Calculated properties

hybrid DFT (HSE06) predicts that the (100) surface of BiCuSe2 (Pnma) (ending in Se over Se and Bi, from the bulk band edges) has an ionization energy of 4.66 eV. DFT (r2SCAN) predicts that monoclinic Sc2GeO5(001) surface (C2/c) (terminated by a half-occupied layer of O over GeO, Sc, a half-occupied layer of O and O, from the bulk band edges) has an ionization energy of 8.13 eV. hybrid DFT (HSE06) gives tetragonal AgMg2InSe4(110) surface (I-42m) (terminated by Mg2Se2 over AgInSe2, from the bulk band edges) an ionization energy of 6.48 eV. hybrid DFT (HSE06) gives monoclinic SrTaF7(10-1) surface (P21/m) (terminated by F over 2 F, from the bulk band edges) an ionization energy of 11.19 eV. hybrid DFT (HSE06) gives β-WO3(110) surface (Pbcn) (terminated by WO over 2 O, from the bulk band edges) an ionization energy of 9.54 eV. hybrid DFT (HSE06) predicts that monoclinic Ca5VO6(131) surface (C2/m) (terminated by Ca5VO6 over Ca5VO6, from the bulk band edges) has an ionization energy of 2.64 eV. DFT (r2SCAN) gives monoclinic PbTiO3(011) surface (P21/m) (terminated by Pb over O, from the bulk band edges) an ionization energy of 5.79 eV. Measurements on PbTiO3 (P4mm) find an ionisation energy of 6.9 eV (valence band maximum relative to vacuum). r²SCAN+rVV10 gives triclinic H5As3O10(01-1) surface (P-1) (terminated by a half-occupied layer of H over H and O, from the bulk band edges) an ionization energy of 7.78 eV. DFT (r2SCAN) predicts that orthorhombic La2MgZnSe5(100) surface (Cmc21) (terminated by La2MgZnSe5 over La2MgZnSe5, from the bulk band edges) has an ionization energy of 4.72 eV. DFT (r2SCAN) predicts that trigonal SrIr2P2(10-11) surface (P3221) (terminated by a half-occupied layer of SrIr over P, from the bulk band edges) has an ionization energy of 3.74 eV. DFT (r2SCAN) gives orthorhombic AgNb3O8(011) surface (Ibam) (terminated by O over O and 2 O, from the bulk band edges) an ionization energy of 7.08 eV. DFT (r2SCAN) predicts that olivine-type LiMgAsO4(010) surface (terminated by a half-occupied layer of Li over O, from the bulk band edges) has an ionization energy of 7.39 eV.